DFT results

compound & space group & functional & formation energy [eV per atom] \\
\hline
Ca2Cu2SiGe & P-6m2 & SevenNet-0 (machine-learned potential) & -0.43 \\
tetragonal SrRu$_2$BGe$_2$ & #123 & AM05 & -0.43 \\
monoclinic Pt$_5$Ge & #12 & DFT (PBEsol) & -0.15 \\
orthorhombic CdPb$_4$S$_2$Se$_3$ & #44 & DFT (PBEsol) & -0.33 \\